DFT results

Crystal  Symmetry  Case  Functional  Remark  Result
GaNi6Mn  P4/mmm, no. 123  uniaxial strain ∥ [001]: -0.8%  LAK  -  density of states within about 0.2 eV of the Fermi energy 0.422 states/eV per atom; spin polarization near the Fermi level -26.90 %; largest atomic spin magnetic moment 3.715 Bohr magnetons
SnAg2  Cmcm, no. 63  same cell size and shape as Ag2Al  r²SCAN  -  density of states within about 0.2 eV of the Fermi energy 0.205 states/eV per atom; Hill-averaged shear modulus GH 43.06 GPa; E_Hill 120.4 GPa; isotropic Poisson ratio (VRH) 0.398; speed of sound (longitudinal, polycrystalline) 4.746 km s⁻¹; isotropic aggregate VS 1.955 km s⁻¹
InZr6Si  P-6m2, no. 187  -  vdW-DF3-opt2  -  density of states within about 0.2 eV of the Fermi energy 0.678 states/eV per atom
Ru4Ga  I4/m  -  N12  -  density of states within about 0.2 eV of the Fermi energy 1.260 states/eV per atom
GaAl2Pt3Zr3  Amm2, no. 38  -  WC  -  density of states within about 0.2 eV of the Fermi energy 0.335 states/eV per atom
ordered Hf1.5Zr1.5N  R32, no. 155  at p = 3 GPa  GGA-PBEsol  -  density of states within about 0.2 eV of the Fermi energy 0.755 states/eV per atom
MnRhIr6  Fmmm  -  GGA-PBEsol  doubtful  density of states within about 0.2 eV of the Fermi energy 1.019 states/eV per atom
GaVO3  P6_3/mmc, no. 194  -  v2-sregTM  -  density of states within about 0.2 eV of the Fermi energy 0.949 states/eV per atom; spin polarization near the Fermi level 100 %; largest atomic spin magnetic moment 1.873 Bohr magnetons